Simulation summary

Crystal, Space group, Case, Theory, ²⁷Al quadrupolar coupling constant [MHz], Voronoi spin population of the atom [electrons]
θ-Al2O3, C2/m, "missing Al atom, charge -2, spin 1/2, on the Al site with 4 O at a mean 1.77 Å, about Cs symmetry, nucleus: Al with 4 O at 1.73 to 1.77 Å, 3.18 Å from the atom with the most spin", r2SCAN on HSE06 geometries, -5.46, -0.001